First-principles data

β-Si3N4(0001) with 6.0 NH2 and 6.0 NH per nm², band of the O-C stretch of CH3 bonded to O (3 modes per cell) at the reacting site after the step N-H* + Hf(OMe)4 → N-Hf(OMe)3* + MeOH, 1.5 nm² cell by PBEsol (remark: the product may have lower forms) -> mean length of the bonds involved in the stretch 1.393 Å
gas-phase dissociation C6F14⁻ (much stretched) → CF3CF2CFCF2CF2CF3 + F⁻, parent molecule: perfluorohexane by ωB97M-V//ωB97X-D3(BJ) (remark: not checked against measurements) -> E_diss at 0 K 1.60 eV
Ge(100)-(2×1), with one H on each dimer atom, band of the umbrella of CH3 bonded to N (3 modes per cell) at the reacting site after the step Ge-H* + Hf(NEtMe)4 → Ge-Hf(NEtMe)3* + HNEtMe, 1.3 nm² cell by PBEsol (remark: the product may have lower forms) -> intensity-weighted centroid of the harmonic frequencies 1378 cm-1
amorphous-phase InGaZnO₄, O atom (bonded to 1 In, 1 Ga and 1 Zn; 1.94 Å from the defect) at interstitial H (charge +1; as a hydroxyl; nearest metals Ga at 2.3 Å, Zn at 2.5 Å, Zn at 2.5 Å, In at 2.6 Å and Zn at 2.7 Å) by r²SCAN (remark: such values missed their lab check; a learned potential made the glass) -> ¹⁷O C_Q 5.04 MHz, electric-field-gradient (EFG) asymmetry η 0.55